Calculated properties

Q: What does DFT-r2SCAN give for the (100) surface of orthorhombic NbNiAs in No. 62 (12.5 Å film)?
A: The electronic density of states near the Fermi level (within about 0.2 eV) is 0.620 states/eV per atom.

Q: What does DFT-HSE06 give for the (010) surface of monoclinic InGaNAs in No. 8 (3.7 Å film) (remark: doubtful: it includes the strain energy of another functional's geometry)?
A: The surface energy is 0.2 J/m^2.

Task: estimate the vdW-DF result for Vac_La[0] in tetragonal La2PdZnAs2O2 in No. 115 (32-atom cell).
Answer: electronic density of states near the Fermi level (within about 0.4 eV) 0.376 states/eV per atom

Task: estimate the DFT-r2SCAN result for a neutral Ga vacancy in MgZn6Ga2 in Immm (27-atom cell).
Answer: electronic density of states near the Fermi level (within about 0.4 eV) 0.289 states/eV per atom

Task: estimate the HSE12s result for the (110) surface of VAgAl2 in P4/mmm (3.9 Å film) (remark: doubtful).
Answer: E_vac − E_F 4.1 eV

Task: estimate the r²SCAN+SOC result for W_i[0] in monoclinic W2N3 in No. 8 (30-atom cell, W-rich) (remark: doubtful: it includes the strain energy of another functional's geometry).
Answer: formation energy E_f 2.1 eV

Task: estimate the rVV10 result for Au_Pb (next to 4 S and 2 Se) in tetragonal ordered PbS0.5Se0.5 in No. 99 (6.25% Au).
Answer: lattice parameter a 4.356 Å, c 6.092 Å, doped-site bond distance d_avg, averaged over the 6 nearest neighbours 3.066 Å and ΔV_atom/V_atom -0.174 %

Q: What does DFT-PBEsol give for Vac_Tl[0] (3-fold site) in monoclinic Tl2CuAsO4 in No. 4 (32-atom cell)?
A: The average outward displacement of the defect's nearest neighbors is 0.249 Å and the maximum host-atom displacement Δr_max is 0.499 Å.

Q: What does DFT-HSE06 give for the (010) surface of monoclinic ScAu5 in No. 12 (6.1 Å film)?
A: The electronic density of states near the Fermi level (within about 0.2 eV) is 0.367 states/eV per atom.

Task: estimate the HSE12s result for the (100) surface of Gd2CoAl4Ge2 in I4/mmm (4.1 Å film).
Answer: net magnetization 1.8 Bohr magnetons per atom

Q: What does r²SCAN+rVV10+SOC give for ZrRhNiIn in F-43m?
A: The electronic density of states near the Fermi level (within about 0.4 eV) is 0.746 states/eV per atom.

Q: What does DFT-PBEsol give for the (11-20) surface of trigonal Ru3RhPt2 in No. 156 (5.4 Å film)?
A: The E_vac − E_F is 4.9 eV.